First-principles data

Mo1 S6 V2 (R-3, #148) by HSEsol => calculated band gap 0.00 eV
TiSiO<sub>4</sub> (titanium orthosilicate) (F-43m, #216) by LDA => calculated band gap 4.20 eV
Ge1 Mg2 O6 Si1 (C2/m, #12) by GW (G0W0@r2SCAN) => calculated band gap 6.67 eV
SrSnO<sub>3</sub> (strontium tin oxide) (Imma, #74), strained +2.25% in shear between [001] and [100] by HSE06 => calculated band gap 3.48 eV; vs experiment: unstrained SrSnO3 (perovskite, Pnma): optical gap = 4.06 eV